First-principles data

HSE06 on r2SCAN geometries run on low-density a-InGaZnO4 (ρ = 5.24 g/cm³), Zn atom (neighbours O at 1.88, 1.92, 2.07 and 2.18 Å; H at 1.74 Å; nearest metal Zn at 2.72 Å; 1.74 Å from the defect) at an O vacancy holding two H (charge +1; as two H on metals; the missing O was bonded to 2 In and 2 Zn; nearest metals In at 2.0 Å, In at 2.2 Å, Zn at 2.2 Å, Zn at 2.3 Å and Ga at 3.4 Å) (remark: a learned potential made the glass; this form is never the stable one in HSE06) finished: net s spin on the atom (in its PAW sphere) = -0.014 electrons, net p spin on the atom (in its PAW sphere) = 0.001 electrons, net d spin on the atom (in its PAW sphere) = 0.078 electrons